Calculated properties

formula; space group; system; observed; functional; remark; result
ZrTiS2Se2; P3m1; As substituting for S (next to 3 Ti), 1 in 8; -; r2SCAN+D3(BJ)-ATM; doubtful; ΔE_sub 2.22 eV
rocksalt SrS; -; -; a = 6.02 Å (298 K), density = 3.643 g/cm³; PBE; -; "lattice parameter a 6.060 Å; ρ_calc 3.571 g/cm³; average nearest-neighbor distance 3.030 Å; mean interatomic distance between strontium and its 6 nearest neighbouring atoms 3.030 Å"
BiSb; R3m; (112̄0)-oriented surface, 8.9 Å slab; -; PBE; doubtful: the gap is so narrow that the bands may be crossed or inverted; calculated direct band gap 0.334 eV
Ta₂NbN₃; P6̄; neutral Ta-on-Nb antisite (Ta(Nb)), 36-atom simulation cell, with respect to the elemental phases; -; PBE; -; ΔE_f -0.01 eV